anatase titanium dioxide in I4_1/amd, tetragonal, substitutional Co on the Ti site, charge 0, spin 1/2, about C2v symmetry, nucleus: Ti with 6 O at 1.94 to 1.96 Å, 3.74 Å from the atom with the most spin, mean of 2 alike | DD-PBE0 on HSE06 geometries (remark: hardly checked against measurements for such a metal; a lower, rearranged state exists) | ⁴⁷Ti Fermi contact term a_iso: -2.30 MHz | ⁴⁷Ti anisotropic hyperfine coupling b (A∥ = a + 2b): -0.45 MHz
HfO2 in Pca21, Ti on Hf's site next to interstitial H, charge 0, spin 1/2, about C1 symmetry, nucleus: Ti with 7 O at 2.08 to 2.34 Å and 1 H at 2.30 Å, part of the defect and with the most spin | DD-PBE0 on HSE06 geometries (remark: transition-metal guests' couplings missed their lab check; much of the isotropic part may be the PAW potential's error; the electron may be partly the host's own; the orbital term is left out, and may be large) | ⁴⁷Ti Fermi contact term a_iso: 44.0 MHz
tetragonal strontium titanate, substitutional Tc on the Ti site, charge 0, spin 3/2, about C1 symmetry, nucleus: Ti with 6 O at 1.88 to 2.05 Å, 3.9 Å from the atom with the most spin, mean of 3 alike | r2SCAN on HSE06 geometries (remark: hardly checked against measurements for such a metal; some of the distortion may be the host's own; in a test radical the isotropic part was over 25% off the all-electron value) | ⁴⁷Ti Fermi contact term a_iso: 0.78 MHz | ⁴⁷Ti anisotropic hyperfine coupling b (A∥ = a + 2b): -0.10 MHz
hafnon (hafnium silicate), complex of substitutional P on the Si site and substitutional Ti on the Hf site, charge 0, spin 1/2, about C2v symmetry, nucleus: Ti with 8 O at 2.08 to 2.63 Å, part of the defect and with the most spin | HSE (remark: transition-metal guests' couplings missed their lab check; much of the isotropic part may be the PAW potential's error; the orbital term is left out, and may be large) | ⁴⁷Ti Fermi contact term a_iso: 49.3 MHz